Simulation summary

Crystal; Space group; System; Method; Remark; Result
Cu3Ti-type Cu3Sn; -; top surface (011), transport along [100], monocrystalline, completely diffuse boundary scattering, cell chosen with a < b; r²SCAN + a Boltzmann size-effect model; "not checked against measurements; its bulk resistivity comes from a calculation that missed its lab check"; "295 K resistivity of a square nanowire, 5 nm × 5 nm cross-section 22.8 μΩ-cm; 295 K resistivity of a square nanowire, 10 nm × 10 nm cross-section 14.1 μΩ-cm; 295 K resistivity of a square nanowire, 20 nm × 20 nm cross-section 9.55 μΩ-cm"
fluorite-type CoSi2; Fm-3m; averaged over orientations, single crystal with fully diffuse surfaces; PBEsol + a Boltzmann size-effect model; "not checked against measurements; its bulk resistivity comes from a calculation that missed its lab check"; "295 K resistivity of a square nanowire, 5 nm × 5 nm cross-section 27.0 μΩ-cm; 295 K resistivity of a square nanowire, 10 nm × 10 nm cross-section 17.8 μΩ-cm; 295 K resistivity of a square nanowire, 20 nm × 20 nm cross-section 13.2 μΩ-cm; 295 K resistivity of a square nanowire, 50 nm × 50 nm cross-section 10.5 μΩ-cm"
B19 MoPt; -; single-crystalline, (110) top surface, in-plane current with I ⟂ [001], specularity parameter p = 0 at all surfaces; r²SCAN + a Boltzmann size-effect model; "not checked against measurements; its bulk resistivity comes from a calculation that missed its lab check"; "295 K resistivity of a square nanowire, 5 nm × 5 nm cross-section 32.0 μΩ-cm; 295 K resistivity of a square nanowire, 10 nm × 10 nm cross-section 23.4 μΩ-cm; 295 K resistivity of a square nanowire, 20 nm × 20 nm cross-section 19.2 μΩ-cm"
L10 TiGa; -; Fuchs–Sondheimer p = 0, no grain-boundary scattering, averaged over orientations; r²SCAN + a Boltzmann size-effect model; "not checked against measurements; its bulk resistivity comes from a calculation that missed its lab check"; "295 K resistivity of a square nanowire, 5 nm × 5 nm cross-section 37.8 μΩ-cm; 295 K resistivity of a square nanowire, 10 nm × 10 nm cross-section 26.8 μΩ-cm; 295 K resistivity of a square nanowire, 20 nm × 20 nm cross-section 21.3 μΩ-cm; 295 K resistivity of a square nanowire, 50 nm × 50 nm cross-section 18.1 μΩ-cm"
CaPd2P2; I4/mmm; averaged over orientations, single crystal with fully diffuse surfaces; PBEsol + a Boltzmann size-effect model; "not checked against measurements; its bulk resistivity comes from a calculation that missed its lab check"; "295 K resistivity of a square nanowire, 5 nm × 5 nm cross-section 50.1 μΩ-cm; 295 K resistivity of a square nanowire, 10 nm × 10 nm cross-section 35.6 μΩ-cm; 295 K resistivity of a square nanowire, 20 nm × 20 nm cross-section 28.2 μΩ-cm; 295 K resistivity of a square nanowire, 50 nm × 50 nm cross-section 23.8 μΩ-cm"
L12 ScRh3; -; single-crystalline, (110) top surface, in-plane current with I ⟂ [001], specularity parameter p = 0 at all surfaces; r²SCAN + a Boltzmann size-effect model; "not checked against measurements; its bulk resistivity comes from a calculation that missed its lab check"; "295 K resistivity of a square nanowire, 5 nm × 5 nm cross-section 29.1 μΩ-cm; 295 K resistivity of a square nanowire, 10 nm × 10 nm cross-section 21.6 μΩ-cm; 295 K resistivity of a square nanowire, 20 nm × 20 nm cross-section 17.8 μΩ-cm"
Li2PdAl; F-43m; single-crystalline, (111) top surface, I ∥ [10-1], specularity parameter p = 0 at all surfaces; r²SCAN + a Boltzmann size-effect model; "not checked against measurements; its bulk resistivity comes from a calculation that missed its lab check"; "295 K resistivity of a square nanowire, 5 nm × 5 nm cross-section 24.0 μΩ-cm; 295 K resistivity of a square nanowire, 10 nm × 10 nm cross-section 15.6 μΩ-cm; 295 K resistivity of a square nanowire, 20 nm × 20 nm cross-section 11.3 μΩ-cm"
CaZn2Al2; I4/mmm; Fuchs–Sondheimer p = 0, no grain-boundary scattering, averaged over orientations; r²SCAN + a Boltzmann size-effect model; "not checked against measurements; its bulk resistivity comes from a calculation that missed its lab check"; "295 K resistivity of a square nanowire, 5 nm × 5 nm cross-section 32.1 μΩ-cm; 295 K resistivity of a square nanowire, 10 nm × 10 nm cross-section 20.3 μΩ-cm; 295 K resistivity of a square nanowire, 20 nm × 20 nm cross-section 14.3 μΩ-cm; 295 K resistivity of a square nanowire, 50 nm × 50 nm cross-section 10.8 μΩ-cm"
L12 ScPd3; -; single-crystalline, (001) top surface, I ∥ [100], specularity parameter p = 0 at all surfaces; r²SCAN + a Boltzmann size-effect model; "not checked against measurements; its bulk resistivity comes from a calculation that missed its lab check"; "295 K resistivity of a square nanowire, 5 nm × 5 nm cross-section 27.0 μΩ-cm; 295 K resistivity of a square nanowire, 10 nm × 10 nm cross-section 19.0 μΩ-cm; 295 K resistivity of a square nanowire, 20 nm × 20 nm cross-section 14.9 μΩ-cm"
HfCo2Si2; I4/mmm; Fuchs–Sondheimer p = 0, no grain-boundary scattering, averaged over orientations; RPBE + a Boltzmann size-effect model; "not checked against measurements; its bulk resistivity comes from a calculation that missed its lab check"; "295 K resistivity of a square nanowire, 5 nm × 5 nm cross-section 45.9 μΩ-cm; 295 K resistivity of a square nanowire, 10 nm × 10 nm cross-section 31.2 μΩ-cm; 295 K resistivity of a square nanowire, 20 nm × 20 nm cross-section 23.7 μΩ-cm; 295 K resistivity of a square nanowire, 50 nm × 50 nm cross-section 19.3 μΩ-cm"
B2 MgAg; Pm-3m; averaged over orientations, single crystal with fully diffuse surfaces; r²SCAN + SOC + a Boltzmann size-effect model; "not checked against measurements; its bulk resistivity comes from a calculation that missed its lab check"; "295 K resistivity of a square nanowire, 5 nm × 5 nm cross-section 22.1 μΩ-cm; 295 K resistivity of a square nanowire, 10 nm × 10 nm cross-section 12.9 μΩ-cm; 295 K resistivity of a square nanowire, 20 nm × 20 nm cross-section 8.27 μΩ-cm; 295 K resistivity of a square nanowire, 50 nm × 50 nm cross-section 5.45 μΩ-cm"
L12 ScGa3; -; single-crystalline, (111) top surface, in-plane current with I ⟂ [10-1], specularity parameter p = 0 at all surfaces; r²SCAN + a Boltzmann size-effect model; "not checked against measurements; its bulk resistivity comes from a calculation that missed its lab check"; "295 K resistivity of a square nanowire, 5 nm × 5 nm cross-section 30.9 μΩ-cm; 295 K resistivity of a square nanowire, 10 nm × 10 nm cross-section 21.5 μΩ-cm; 295 K resistivity of a square nanowire, 20 nm × 20 nm cross-section 16.8 μΩ-cm"
CaAg; Cmcm; single-crystalline, (101) top surface, in-plane current with I ⟂ [10-1], specularity parameter p = 0 at all surfaces; r²SCAN + a Boltzmann size-effect model; "not checked against measurements; its bulk resistivity comes from a calculation that missed its lab check"; "295 K resistivity of a square nanowire, 5 nm × 5 nm cross-section 49.5 μΩ-cm; 295 K resistivity of a square nanowire, 10 nm × 10 nm cross-section 32.0 μΩ-cm; 295 K resistivity of a square nanowire, 20 nm × 20 nm cross-section 22.6 μΩ-cm"
ThCr2Si2-type ScCo2Si2; -; single-crystalline, (101) top surface, I ∥ [010], specularity parameter p = 0 at all surfaces; r²SCAN + a Boltzmann size-effect model; "not checked against measurements; its bulk resistivity comes from a calculation that missed its lab check"; "295 K resistivity of a square nanowire, 5 nm × 5 nm cross-section 58.0 μΩ-cm; 295 K resistivity of a square nanowire, 10 nm × 10 nm cross-section 38.6 μΩ-cm; 295 K resistivity of a square nanowire, 20 nm × 20 nm cross-section 28.4 μΩ-cm"
hexagonal RhB; -; Fuchs–Sondheimer p = 0, no grain-boundary scattering, averaged over orientations; PBEsol + a Boltzmann size-effect model; "not checked against measurements; its bulk resistivity comes from a calculation that missed its lab check"; "295 K resistivity of a square nanowire, 5 nm × 5 nm cross-section 45.0 μΩ-cm; 295 K resistivity of a square nanowire, 10 nm × 10 nm cross-section 26.4 μΩ-cm; 295 K resistivity of a square nanowire, 20 nm × 20 nm cross-section 16.9 μΩ-cm; 295 K resistivity of a square nanowire, 50 nm × 50 nm cross-section 11.1 μΩ-cm"
θ-CuGa2; -; Fuchs–Sondheimer p = 0, no grain-boundary scattering, averaged over orientations; RPBE + a Boltzmann size-effect model; "not checked against measurements; its bulk resistivity comes from a calculation that missed its lab check"; "295 K resistivity of a square nanowire, 5 nm × 5 nm cross-section 28.6 μΩ-cm; 295 K resistivity of a square nanowire, 10 nm × 10 nm cross-section 18.6 μΩ-cm; 295 K resistivity of a square nanowire, 20 nm × 20 nm cross-section 13.6 μΩ-cm; 295 K resistivity of a square nanowire, 50 nm × 50 nm cross-section 10.7 μΩ-cm"
LiPt; P-6m2; single-crystalline, (0001) top surface, in-plane current with I ⟂ [11-20], specularity parameter p = 0 at all surfaces; r²SCAN + a Boltzmann size-effect model; "not checked against measurements; its bulk resistivity comes from a calculation that missed its lab check"; "295 K resistivity of a square nanowire, 5 nm × 5 nm cross-section 15.1 μΩ-cm; 295 K resistivity of a square nanowire, 10 nm × 10 nm cross-section 9.14 μΩ-cm; 295 K resistivity of a square nanowire, 20 nm × 20 nm cross-section 6.09 μΩ-cm"
MgIn; P4/mmm; (001) top surface, current along [100], single crystal with fully diffuse surfaces; r²SCAN + a Boltzmann size-effect model; "not checked against measurements; its bulk resistivity comes from a calculation that missed its lab check"; "295 K resistivity of a square nanowire, 5 nm × 5 nm cross-section 14.3 μΩ-cm; 295 K resistivity of a square nanowire, 10 nm × 10 nm cross-section 9.60 μΩ-cm; 295 K resistivity of a square nanowire, 20 nm × 20 nm cross-section 7.28 μΩ-cm"
CrB-type NiB; -; single-crystalline, (100) top surface, I ∥ [001], specularity parameter p = 0 at all surfaces; r²SCAN + a Boltzmann size-effect model; "not checked against measurements; its bulk resistivity comes from a calculation that missed its lab check"; "295 K resistivity of a square nanowire, 5 nm × 5 nm cross-section 27.9 μΩ-cm; 295 K resistivity of a square nanowire, 10 nm × 10 nm cross-section 17.7 μΩ-cm; 295 K resistivity of a square nanowire, 20 nm × 20 nm cross-section 12.6 μΩ-cm"
W2CoB2; Immm; Fuchs–Sondheimer p = 0, no grain-boundary scattering, averaged over orientations; r²SCAN + a Boltzmann size-effect model; "not checked against measurements; its bulk resistivity comes from a calculation that missed its lab check"; "295 K resistivity of a square nanowire, 5 nm × 5 nm cross-section 40.9 μΩ-cm; 295 K resistivity of a square nanowire, 10 nm × 10 nm cross-section 29.5 μΩ-cm; 295 K resistivity of a square nanowire, 20 nm × 20 nm cross-section 23.9 μΩ-cm; 295 K resistivity of a square nanowire, 50 nm × 50 nm cross-section 20.7 μΩ-cm"
SrPd5; P6/mmm; Fuchs–Sondheimer p = 0, no grain-boundary scattering, averaged over orientations; r²SCAN + a Boltzmann size-effect model; "not checked against measurements; its bulk resistivity comes from a calculation that missed its lab check"; "295 K resistivity of a square nanowire, 5 nm × 5 nm cross-section 43.6 μΩ-cm; 295 K resistivity of a square nanowire, 10 nm × 10 nm cross-section 31.9 μΩ-cm; 295 K resistivity of a square nanowire, 20 nm × 20 nm cross-section 26.0 μΩ-cm; 295 K resistivity of a square nanowire, 50 nm × 50 nm cross-section 22.5 μΩ-cm"
hexagonal Laves phase ScOs2; -; single-crystalline, (10-11) top surface, I ∥ [-12-10], specularity parameter p = 0 at all surfaces; r²SCAN + a Boltzmann size-effect model; "not checked against measurements; its bulk resistivity comes from a calculation that missed its lab check; the mean free path is too short for Boltzmann transport to be reliable"; "295 K resistivity of a square nanowire, 5 nm × 5 nm cross-section 137 μΩ-cm; 295 K resistivity of a square nanowire, 10 nm × 10 nm cross-section 120 μΩ-cm; 295 K resistivity of a square nanowire, 20 nm × 20 nm cross-section 112 μΩ-cm"
gamma-TiCu; P4/nmm; Fuchs–Sondheimer p = 0, no grain-boundary scattering, averaged over orientations; PBEsol + a Boltzmann size-effect model; "not checked against measurements; its bulk resistivity comes from a calculation that missed its lab check"; "295 K resistivity of a square nanowire, 5 nm × 5 nm cross-section 37.7 μΩ-cm; 295 K resistivity of a square nanowire, 10 nm × 10 nm cross-section 26.8 μΩ-cm; 295 K resistivity of a square nanowire, 20 nm × 20 nm cross-section 21.4 μΩ-cm; 295 K resistivity of a square nanowire, 50 nm × 50 nm cross-section 18.4 μΩ-cm"
V2B3; Cmcm; single-crystalline, (010) top surface, I ∥ [001], specularity parameter p = 0 at all surfaces; r²SCAN + a Boltzmann size-effect model; "not checked against measurements; its bulk resistivity comes from a calculation that missed its lab check"; "295 K resistivity of a square nanowire, 5 nm × 5 nm cross-section 25.8 μΩ-cm; 295 K resistivity of a square nanowire, 10 nm × 10 nm cross-section 18.0 μΩ-cm; 295 K resistivity of a square nanowire, 20 nm × 20 nm cross-section 14.0 μΩ-cm"